Simulation summary

r²SCAN on HSE06 geometries gives Si on B's site next to a vacancy of N in h-BN (P63/mmc) (at the measured lattice, charge -1, spin 1/2, about C2 symmetry, nucleus: B with 3 N at 1.40 to 1.44 Å, 4.13 Å from the atom with the most spin, mean of 2 alike) a ¹¹B nuclear quadrupole coupling eQV_zz/h of 3.81 MHz and a spin-up minus spin-down electron count in the atom's Voronoi cell of 0.007 electrons.

r²SCAN on HSE06 geometries gives B on C's site next to Ge on Si's site in 4H-SiC (P63mc) (4H polytype, charge +1, spin 1, on the hexagonal site of Si and the quasi-cubic site of C, about C1 symmetry, nucleus: B with 3 Si at 1.93 to 2.00 Å and 1 Ge at 2.04 Å, part of the defect and with the most spin) (remark: the ground state is unsure) a ¹¹B nuclear quadrupole coupling eQV_zz/h of -1.71 MHz and a spin-up minus spin-down electron count in the atom's Voronoi cell of 0.473 electrons.

DD-PBE0 on HSE06 geometries predicts that the B–Al complex (B_Si–Al_Si) in sinoite (disilicon dinitride oxide) (charge +1, spin 3/2, about C1 symmetry, nucleus: B with 1 O at 1.43 Å and 3 N at 1.54 to 1.66 Å, part of the defect, 1.59 Å from the atom with the most spin) (remark: the sign means little, as η is near 1) has a ¹¹B nuclear quadrupole coupling eQV_zz/h of -1.00 MHz.